Task: estimate the r2SCAN on HSE06 geometries result for a complex of arsenic substituting for nitrogen and zinc substituting for gallium in GaN (gallium nitride) (charge 0, spin 1/2, about Cs symmetry, nucleus: Ga with 4 N at 1.93 to 1.97 Å, 3.24 Å from the atom with the most spin).
Answer: ⁶⁹Ga quadrupole coupling constant -8.04 MHz and spin-up minus spin-down electron count in the atom's Voronoi cell -0.001 electrons